At the r²SCAN level, tetragonal Sc2Cu2In (space group P4/mbm) shows a plasma frequency of 3.99 eV, a rms Fermi velocity of 3.91 ×10⁵ m/s, a resistivity times mean free path of 13.1 ×10⁻¹⁶ Ω m², a lowest plasma frequency of 2.85 eV, a highest plasma frequency of 5.61 eV and a resistivity times mean free path along best axis of 7.17 ×10⁻¹⁶ Ω m².